Compound & System & Theory & Remark & Mean size of the quadrupole coupling C_Q of ⁶⁷Zn (highest of 8 quenched samples) [MHz] & Scatter (1σ) of the mean size of the quadrupole coupling C_Q of ⁶⁷Zn (over 8 quenched samples) [MHz] & Mean size of the quadrupole coupling C_Q of ⁷¹Ga (mean over 8 quenched samples) [MHz] & Mean size of the quadrupole coupling C_Q of ⁷¹Ga (lowest of 8 quenched samples) [MHz] & Mean size of the quadrupole coupling C_Q of ⁷¹Ga (highest of 8 quenched samples) [MHz] & Scatter (1σ) of the mean size of the quadrupole coupling C_Q of ⁷¹Ga (over 8 quenched samples) [MHz] \\
\hline
amorphous InGaZnO4 of low density (5.24 g/cm³) & defect-free & r²SCAN with semicore states & such values missed their lab check; a learned potential made the glass & 30.5 & 2.3 & 17.3 & 15.1 & 19.1 & 1.2 \\